Calculated properties

| Formula | Space group | Theory | Remark | Result |
|---|---|---|---|---|
| FeSrN3 | No. 63 | r²SCAN | elastically unstable | second-order elastic constant C44 41.4 GPa; second-order elastic constant C55 6.0 GPa; second-order elastic constant C66 -2.7 GPa |
| VNb3AgS8 | No. 160 | r2SCAN+rVV10 | - | second-order elastic constant C11 179 GPa; second-order elastic constant C12 52.6 GPa; second-order elastic constant C13 14.3 GPa; second-order elastic constant C33 67.3 GPa; second-order elastic constant C44 15.0 GPa; second-order elastic constant C14 3.0 GPa |
| Mg14ZnAl | P-6m2 | r²SCAN | - | second-order elastic constant C11 76.0 GPa; second-order elastic constant C12 30.0 GPa; second-order elastic constant C13 22.9 GPa; second-order elastic constant C33 83.6 GPa; second-order elastic constant C44 20.3 GPa |
| HgCuAgGeS4 | No. 82 | r²SCAN | - | second-order elastic constant C11 89.3 GPa; second-order elastic constant C12 61.5 GPa; second-order elastic constant C13 59.2 GPa; second-order elastic constant C33 81.2 GPa; second-order elastic constant C44 28.7 GPa; second-order elastic constant C66 32.3 GPa |
| ZrCrAgS4 | No. 8 | r²SCAN | - | second-order elastic constant C44 39.1 GPa; second-order elastic constant C55 29.5 GPa; second-order elastic constant C66 10.8 GPa; second-order elastic constant C15 5.5 GPa; second-order elastic constant C25 2.7 GPa; second-order elastic constant C35 -15.6 GPa |
| Co2TaTe2 | Pnma | r2SCAN+rVV10 | - | second-order elastic constant C44 69.2 GPa; second-order elastic constant C55 13.1 GPa; second-order elastic constant C66 6.8 GPa |
| BiIr2Zr2Sb | No. 6 | r²SCAN | - | second-order elastic constant C11 247 GPa; second-order elastic constant C12 107 GPa; second-order elastic constant C13 107 GPa; second-order elastic constant C22 247 GPa; second-order elastic constant C23 107 GPa; second-order elastic constant C33 245 GPa |
| La2YCu2 | P4/mbm | r²SCAN | - | second-order elastic constant C11 60.3 GPa; second-order elastic constant C12 56.2 GPa; second-order elastic constant C13 36.4 GPa; second-order elastic constant C33 74.7 GPa; second-order elastic constant C44 14.1 GPa; second-order elastic constant C66 19.1 GPa |
| Ni(NO3)2 | Pa-3 | r2SCAN+U | - | second-order elastic constant C11 68.4 GPa; second-order elastic constant C12 48.2 GPa; second-order elastic constant C44 28.1 GPa |
| SiSeS | C2/m | r2SCAN+rVV10 | - | second-order elastic constant C44 4.5 GPa; second-order elastic constant C55 5.0 GPa; second-order elastic constant C66 2.5 GPa; second-order elastic constant C15 -4.5 GPa; second-order elastic constant C25 4.0 GPa; second-order elastic constant C35 5.1 GPa |
| La2RhGe | P21/m | r²SCAN | - | second-order elastic constant C46 3.1 GPa |
| Al4Co3 | No. 166 | r²SCAN | - | second-order elastic constant C11 293 GPa; second-order elastic constant C12 84.0 GPa; second-order elastic constant C13 57.1 GPa; second-order elastic constant C33 245 GPa; second-order elastic constant C44 79.0 GPa; second-order elastic constant C14 -4.7 GPa |
| Pr2NiO4 | Cmce | r2SCAN+U | - | second-order elastic constant C44 74.3 GPa; second-order elastic constant C55 108 GPa; second-order elastic constant C66 70.5 GPa |
| ZrCrInS3 | No. 63 | r²SCAN | - | second-order elastic constant C11 89.1 GPa; second-order elastic constant C12 19.7 GPa; second-order elastic constant C13 16.8 GPa; second-order elastic constant C22 50.9 GPa; second-order elastic constant C23 20.0 GPa; second-order elastic constant C33 175 GPa |
| BeSiSb2 | No. 122 | r2SCAN+rVV10 | - | second-order elastic constant C11 108 GPa; second-order elastic constant C12 42.7 GPa; second-order elastic constant C13 41.4 GPa; second-order elastic constant C33 109 GPa; second-order elastic constant C44 54.6 GPa; second-order elastic constant C66 55.4 GPa |
| Au2BaP4 | No. 70 | r²SCAN | - | second-order elastic constant C11 105 GPa; second-order elastic constant C12 67.3 GPa; second-order elastic constant C13 32.2 GPa; second-order elastic constant C22 74.5 GPa; second-order elastic constant C23 22.3 GPa; second-order elastic constant C33 48.3 GPa |
| InBi2CaO6 | No. 146 | r²SCAN | - | second-order elastic constant C11 188 GPa; second-order elastic constant C12 120 GPa; second-order elastic constant C13 81.9 GPa; second-order elastic constant C33 131 GPa; second-order elastic constant C44 47.5 GPa; second-order elastic constant C14 -3.7 GPa |
| InGeF7 | P21 | r²SCAN | - | second-order elastic constant C46 7.8 GPa |
| MnMgF4 | No. 14 | r2SCAN+U | - | second-order elastic constant C11 132 GPa; second-order elastic constant C12 84.4 GPa; second-order elastic constant C13 68.8 GPa; second-order elastic constant C22 129 GPa; second-order elastic constant C23 78.4 GPa; second-order elastic constant C33 164 GPa |
| RuTi2Hf | No. 71 | r²SCAN | - | second-order elastic constant C11 291 GPa; second-order elastic constant C12 93.3 GPa; second-order elastic constant C13 91.3 GPa; second-order elastic constant C22 270 GPa; second-order elastic constant C23 88.8 GPa; second-order elastic constant C33 249 GPa |
| IrNiMg2O6 | No. 14 | r2SCAN+U | - | second-order elastic constant C44 72.8 GPa; second-order elastic constant C55 79.5 GPa; second-order elastic constant C66 77.0 GPa; second-order elastic constant C15 2.2 GPa; second-order elastic constant C25 3.4 GPa; second-order elastic constant C35 0.6 GPa |
| AlIrZrMg | No. 216 | r²SCAN | - | second-order elastic constant C11 199 GPa; second-order elastic constant C12 126 GPa; second-order elastic constant C44 102 GPa |
| Pd2BaGe | No. 59 | r²SCAN | - | second-order elastic constant C44 10.5 GPa; second-order elastic constant C55 6.4 GPa; second-order elastic constant C66 31.5 GPa |
| BaSr2FeO5 | Immm | r2SCAN+U | - | second-order elastic constant C11 185 GPa; second-order elastic constant C12 60.5 GPa; second-order elastic constant C13 75.3 GPa; second-order elastic constant C22 198 GPa; second-order elastic constant C23 55.8 GPa; second-order elastic constant C33 204 GPa |
| Rh3PdTe8 | No. 12 | r2SCAN+rVV10 | - | second-order elastic constant C46 7.5 GPa |
| PtIrMg2 | No. 225 | r²SCAN | - | second-order elastic constant C11 216 GPa; second-order elastic constant C12 117 GPa; second-order elastic constant C44 103 GPa |
| YSiBO5 | P31 | r²SCAN | - | second-order elastic constant C11 280 GPa; second-order elastic constant C12 107 GPa; second-order elastic constant C13 115 GPa; second-order elastic constant C33 295 GPa; second-order elastic constant C44 82.8 GPa; second-order elastic constant C14 -1.2 GPa |
| Y6Co2Zn | Immm | r²SCAN | - | second-order elastic constant C44 29.1 GPa; second-order elastic constant C55 32.2 GPa; second-order elastic constant C66 28.1 GPa |
| MoZrCa2O6 | No. 2 | r2SCAN+U | - | second-order elastic constant C44 67.9 GPa; second-order elastic constant C55 65.9 GPa; second-order elastic constant C66 120 GPa; second-order elastic constant C14 9.0 GPa; second-order elastic constant C15 4.0 GPa; second-order elastic constant C16 -7.6 GPa |
| double perovskite IrNiLa2O6 | - | r2SCAN+U | - | second-order elastic constant C11 247 GPa; second-order elastic constant C12 166 GPa; second-order elastic constant C13 131 GPa; second-order elastic constant C22 199 GPa; second-order elastic constant C23 118 GPa; second-order elastic constant C33 291 GPa |
| ordered Sr0.5Ca0.5Cu | No. 160 | r2SCAN+rVV10 | - | second-order elastic constant C11 63.5 GPa; second-order elastic constant C12 28.0 GPa; second-order elastic constant C13 14.1 GPa; second-order elastic constant C33 37.8 GPa; second-order elastic constant C44 8.3 GPa; second-order elastic constant C14 2.9 GPa |
| MgPd4Zn2Ga | P4/mmm | r²SCAN | - | second-order elastic constant C11 200 GPa; second-order elastic constant C12 103 GPa; second-order elastic constant C13 133 GPa; second-order elastic constant C33 153 GPa; second-order elastic constant C44 75.6 GPa; second-order elastic constant C66 58.3 GPa |